Hf2N2S (space group P-3m1), C on N's site | HSE (remark: further charges may be stable) | transition level ε(+2/+1) measured from the VBM: 0.35 eV | transition level ε(+2/+1) measured down from the CBM: 1.41 eV | transition level ε(+1/-1) measured from the VBM: 0.41 eV | transition level ε(+1/-1) measured down from the CBM: 1.35 eV